First-principles data

At the rev-vdW-DF2 level, Zn-for-N substitution at one site 2.1 Å below the TiN(100) surface shows a Δz of Zn from the topmost clean-surface atoms (positive outward) of -1.94 angstrom, a shift of Zn from its lattice site of 0.20 angstrom, a d$_{min}$(Zn–Ti) of 2.28 angstrom, a q$_{Bader}$(Zn) of -0.90 e and a maximum displacement of the host atoms of 0.51 angstrom.